Calculated properties

r²SCAN predicts that C incorporated on the N sublattice (C_N) in MAX-phase Zr2InN (1 out of 8) has a substitution energy of 1.26 eV.

PBEsol+D3(BJ)-ATM gives Si incorporated on the Al sublattice (Si_Al) in MgZrRhAl (space group F-43m, cubic) (1 out of 8) a substitution energy of 0.43 eV.

SCAN gives S incorporated on the As sublattice (S_As) in rhombohedral arsenic telluride (1 out of 14) (remark: doubtful: it includes the strain energy of another functional's geometry) a substitution energy of 0.99 eV.

PET-OMAD-S (machine-learned potential) predicts that Al substituting for Mg in Mg2In9Sn (space group P4/mmm) (1 in 4) has a substitution energy of 0.69 eV.